Simulation summary

With HSE06 hybrid DFT, we obtain for orthorhombic HgSe$_4$Zn$_3$ [Pmn2$_1$] a magnetic moment of 0.0 μB per atom.

With r2SCAN+U+rVV10, we obtain for BaCu2O2 [I41/amd] a shear modulus of 24 GPa and a Young's modulus of 65 GPa.

Calculations on Sc8GaS4 [I4/m] with r2SCAN meta-GGA yield a formation energy of -1.3 eV per atom.

When O9V5 (P-1) is measured, the band gap is 0.2 eV. With HSE06 hybrid DFT, we obtain for Magnéli phase O$_9$V$_5$ [P$\bar{1}$] a computed least direct gap of 0.88 eV.

Calculations on the (10-14) surface of ThSc2Co9 [R-3m] with r2SCAN meta-GGA yield a surface energy of 2.0 J/m².

Calculations on Ca3Ni4As4 [Immm] with r2SCAN meta-GGA yield a width of the hyperbolic range of photon energy of 0.00 eV, a chroma C* of 5, a lightness L* of 66, a redness a* of 5, a yellowness b* of -1 and a least plasma energy over polarisations of 2.28 eV.

Calculations on orthorhombic C$_2$DyMo [Pnma] with anisotropic Eliashberg theory in r2SCAN yield a superconducting temperature by anisotropic Eliashberg theory in r2SCAN, with any correction for spin-orbit coupling of 2.7 K.

Calculations on monoclinic GeIn$_3$Na$_2$ [Cm] with r2SCAN meta-GGA yield a density of 4.95 g/cm³, an energy above competing phases of 25 meV/atom, a cohesive energy of 2.41 eV/atom and a states at Fermi level of 0.26 per eV per atom.